We ran optB88-vdW on TlAuSe (P4/nmm) (remark: doubtful: it relaxed to a cell whose proportions differ from the given one's by over 8%; without LO-TO splitting) and found that its top zone-centre optical mode is 130 cm^-1.
We ran HSE06 hybrid DFT on NbZr4C4 (I4/m) (remark: without LO-TO splitting) and found that its top zone-centre optical mode is 664 cm^-1.
We ran GGA-PBEsol on Gd4Rb3CsS8 (R-3m) (remark: without LO-TO splitting) and found that its top zone-centre optical mode is 270 cm^-1.
We ran PET-OMat-S (machine-learned potential) on NiTa (Pnma) (remark: without LO-TO splitting) and found that its top zone-centre optical mode is 267 cm^-1.
We ran GGA-PBEsol on CoRh2Ta (Ama2) (remark: without LO-TO splitting) and found that its top zone-centre optical mode is 271 cm^-1.
When HgPb5O6 (C2/m) is calculated with MACE-MPA-0 (machine-learned potential) (remark: without LO-TO splitting), the top zone-centre optical mode is 358 cm^-1.
We ran r²SCAN+D3(BJ) on C14H14N4O6 (P-1) (under an applied pressure of 1.5 GPa) (remark: without LO-TO splitting) and found that its top zone-centre optical mode is 3451 cm^-1.
When C6H4F4Br2As2 (P-1) is calculated with r²SCAN+D3(BJ)-ATM (remark: without LO-TO splitting), the top zone-centre optical mode is 3141 cm^-1.
We ran HSE06 hybrid DFT on KHSe (P21/m) (remark: doubtful: it relaxed to a cell whose proportions differ from the given one's by over 8%; without LO-TO splitting) and found that its top zone-centre optical mode is 2379 cm^-1.
When Sc6Se5 (C2/m) is calculated with r2SCAN meta-GGA (remark: without LO-TO splitting), the top zone-centre optical mode is 268 cm^-1.
When Au6CoPd (I4/mmm) is calculated with EAM (force field) (remark: without LO-TO splitting), the top zone-centre optical mode is 173 cm^-1.
We ran GGA-PBEsol on Ag2Ge3 (P63/mmc) (remark: without LO-TO splitting) and found that its top zone-centre optical mode is 184 cm^-1.
When PtPd2Co2 (I4mm) is calculated with EAM (force field) (remark: without LO-TO splitting), the top zone-centre optical mode is 273 cm^-1.
When Ni2Co3Mo3 (Pmm2) is calculated with GGA-PBEsol (remark: without LO-TO splitting), the top zone-centre optical mode is 326 cm^-1.
When CoRu3WSi5 (P4mm) is calculated with PET-OMat-S (machine-learned potential) (remark: without LO-TO splitting), the top zone-centre optical mode is 448 cm^-1.
We ran r2SCAN meta-GGA on CsLaS2 (P63/mmc) (remark: without LO-TO splitting) and found that its top zone-centre optical mode is 267 cm^-1.